DFT results

Ag on Al's site in Ga3AlP4 (P-43m) (an ordered alloy) was studied in DFT-r2SCAN, where its Bader charge of the Ag atom (defect charge +1) equals 0.21 e and its Bader charge of the Ag atom (defect charge -2) equals 0.09 e.

Within r2SCAN+rVV10, interstitial Ag in wurtzite CdS (P63mc) is found to have a Bader charge of the Ag atom (defect charge +1) of 0.41 e.

The point defect Ag_Al in cubic ordered AlSb0.125As0.875 (F-43m, no. 216) (ordered alloy, 16e site, 4 As neighbours at a mean 2.48 Å) was studied in DFT-r2SCAN, where its Bader charge of the Ag atom (defect charge -2) equals 0.09 e.

Within DFT-r2SCAN, the point defect Ag_Ba in tetragonal barium titanate (P4mm, no. 99) (remark: the perfect host is probably unstable at 0 K) is found to have a Bader charge of the Ag atom (defect charge +1) of 1.14 e and a Bader charge of the Ag atom (defect charge -1) of 0.70 e.

The point defect Ag_i in zinc blende ZnTe was studied in r2SCAN+rVV10 (remark: the guest may have taken a host atom's site), where its Bader charge of the Ag atom (defect charge -1) equals 0.08 e.